{"compound": "ZrNbCN", "space_group": "Pmma", "system": "+1% equibiaxial strain in (001)", "method": "SevenNet-0 (machine-learned potential)", "E_strain [meV atom⁻¹]": 3.223, "average of the two in-plane principal stresses (tension taken as positive) [GPa]": 4.334}
{"compound": "Hf2PdN", "space_group": "Cmcm", "system": "+1% strain applied along the [100] axis", "method": "HSE06", "V/N [Å³/atom]": 15.0}
{"compound": "Sr2MgSe3", "space_group": "P-3m1", "system": "in the Sr2MgS3 lattice", "method": "PET-OMAD-S (machine-learned potential)", "isotropic shear modulus μ (Hill approximation) [GPa]": 36.22, "E_Hill [GPa]": 94.83, "C11 [GPa]": 123.0, "C12 [GPa]": 51.96, "C13 [GPa]": 69.35, "C33 [GPa]": 119.2}
{"compound": "Mg2Y3Sn", "space_group": "P-3m1", "system": "-1.2% equibiaxial strain in (0001)", "method": "r²SCAN", "unit cell dimension a [Å]": 5.256, "cell parameter along the c axis [Å]": 6.563, "crystallographic density Dx [g cm⁻³]": 4.589, "mean nearest-neighbour distance [Å]": 3.178, "distance from yttrium to the closest atom in its first coordination shell [Å]": 3.171, "largest Y–ligand distance in the first coordination shell [Å]": 3.768}